| crystal | space group | case | functional | remark | result | measured |
|---|---|---|---|---|---|---|
| C | Immm | - | G0W0 from r²SCAN | - | bandgap calculated with G0W0 1.77 eV | C (diamond, Fd-3m): band gap 5.48 eV (CVD) |
| Zn3TeSe2 | Cc | - | r²SCAN+rVV10 | - | total magnetic moment per atom 0.0 Bohr magnetons per atom | - |
| Ag2CuPTe4 | I-4 | interstitial Mg | the study of a defect (r²SCAN+rVV10, against HSE06's band edges) | - | energy of formation of the defect with the Fermi energy at the gap centre, in the growth limit that favours it 1.69 eV; interstitial E_f at EF = Eg/2 (elemental chemical potential) -0.46 eV | - |
| Sr4PI5 | No. 12 | - | r2SCAN | - | calculated minimum direct band gap 2.43 eV | - |
| Sb4Te3Se3 | No. 8 | (010) surface plane | r²SCAN+D4 | perhaps lowered by a distortion | γ_surf 0.4 J m-2 | - |
| VO2(B) | No. 12 | - | r²SCANh | - | calculated minimum direct band gap 0.85 eV; ρ_calc 4.08 g/cm3; energy above the lowest-energy combination of other phases 7 meV/atom | density 4.05 g/cm³ (VO2(B)) |
| NaLuS2 | R-3m | - | an optimally tuned hybrid (PBE-based) | - | tuned fraction of short-range exact exchange 34.8 %; Wannier spread Ω of the orbital used for tuning 2.17 Å² | - |
| YTiPt6 | No. 123 | (112) surface plane | the study of adsorption in BEEF-vdW (on RPBE's structures) | - | σ(E_ads) of CO from the BEEF-vdW ensemble 0.26 eV | - |
| NbMnP | No. 62 | (210) surface plane | r2SCAN | on (210), next to Mn and Nb | r2SCAN dissociative adsorption energy of NH3 (adjacent fragments) -1.68 eV | - |
| Zr4TiSiSb2 | No. 140 | - | PBEsol | - | volume per atom 20 Å^3/atom | - |
| Rb2AgVSe4 | Fddd | (001) surface | r²SCAN+rVV10 | - | γ_surf 0.2 J m-2 | - |
| CsSH | No. 87 | (110) surface plane | r²SCAN+rVV10 | - | γ_surf 0.2 J m-2 | - |
| La2Ni2Zn | No. 71 | - | r²SCAN+rVV10 | - | E_f -0.3 eV/atom | - |
| CdGaSbTe | No. 160 | interstitial hydrogen atom (H_i) | r²SCAN+rVV10, against HSE06's band edges | - | min(ET − EV, EC − ET) for the deepest defect level 0.09 eV; donor ionisation energy (EC − ED) 0.09 eV; EA − EV 0.59 eV; ΔE_form(H_i, q = +1) at the VBM 1.25 eV | - |
| Ca3HfSi2O9 | No. 14 | - | HSE06 | - | calculated electronic band gap 6.4 eV | - |
| cubic pyrochlore Sc2Ge2O7 | - | - | r2SCAN | - | volume per atom 10 Å^3/atom | - |